When the neutral fluorine vacancy (VF) (site 3 of 4) in monoclinic F$_8$Mn$_3$Ni [P2/m, monoclinic] (pure-element reservoirs, 24-atom supercell) is calculated with PBEsol, the defect formation energy is 4.8 eV.

When a neutral vacancy (VCu) in fcc copper (pure-element reservoirs, 27-atom supercell) is calculated with PBE, the defect formation energy is 1.0 eV. Measurements on Cu (Fm-3m) find a vacancy formation energy of 1.28 eV (monovacancy).

We ran PET-OMat-S (machine-learned potential) on the neutral nitrogen vacancy (VN) (next to 3 Hf and 3 Ti) in rhombohedral CHfNTi [R3m, rhombohedral] (pure-element reservoirs, 32-atom supercell) and found that its defect formation energy is 3.4 eV.

We ran PBEsol on a neutral In vacancy in In3Al2GaN6 [P31m] (36-atom cell, from the pure elements) and found that its defect formation energy is 6.1 eV.

We ran vdW-DF-cx on a neutral Ca-on-Pt antisite in CaPtO3 [Cmcm] (30-atom cell, from the pure elements) (remark: doubtful: it includes the strain energy of another functional's geometry) and found that its defect formation energy is -3.2 eV.

When a neutral O interstitial in CuAl6 [C2/m] (28-atom cell, Cu-rich) is calculated with PBE, the defect formation energy is -3.4 eV.

When the neutral magnesium vacancy (VMg) in CdI2-type magnesium dichloride (biaxially strained by +1% in the (0001) plane, supercell of 27 atoms, magnesium-rich) is calculated with rVV10, the defect formation energy is 7.8 eV.

We ran MACE-MPA-0 (machine-learned potential) on a neutral Rb-on-Cs antisite in CsRbH2 [R-3m] (28-atom cell, from the pure elements) and found that its defect formation energy is 0.0 eV.

We ran PBEsol on a neutral S vacancy (site 3 of 4) in MgZn4S4Se [Cm] (30-atom cell, from the pure elements) and found that its defect formation energy is 3.8 eV.

When a neutral Li interstitial in BaPt2S3 [P41212] (24-atom cell, from the pure elements) is calculated with RPBE (remark: doubtful: it includes the strain energy of another functional's geometry), the defect formation energy is 0.2 eV.

We ran AM05 on a neutral N vacancy (site 1 of 6) in In2GaN3 [P3m1] (36-atom cell, from the pure elements) (remark: doubtful: it includes the strain energy of another functional's geometry) and found that its defect formation energy is 1.3 eV.

We ran PBE on neutral tungsten on the selenium site (WSe) in rhombohedral MoS$_3$SeW [R3m, rhombohedral] (pure-element reservoirs, 24-atom supercell) (remark: doubtful: it includes the strain energy of another functional's geometry) and found that its defect formation energy is 5.6 eV.

We ran PBE on neutral germanium on the silicon site (GeSi) in monoclinic Ge$_2$N$_4$Si [Cc, monoclinic] (pure-element reservoirs, 28-atom supercell) and found that its defect formation energy is 2.2 eV.

When the neutral germanium vacancy (VGe) (site 6 of 6) in monoclinic GeSi [Cm, monoclinic] (Ge-rich environment, 36 atoms per supercell) is calculated with LDA, the defect formation energy is 2.9 eV.

We ran PBE on the neutral beryllium vacancy (VBe) (site 1 of 10) in monoclinic Be$_{24}$HfMn [C2/m, monoclinic] (pure-element reservoirs, 26-atom supercell) and found that its defect formation energy is 2.1 eV.

When a neutral Cu vacancy (site 2 of 3) in Cu5NiSn2 [Pmm2] (32-atom cell, from the pure elements) is calculated with PBE, the defect formation energy is 0.5 eV.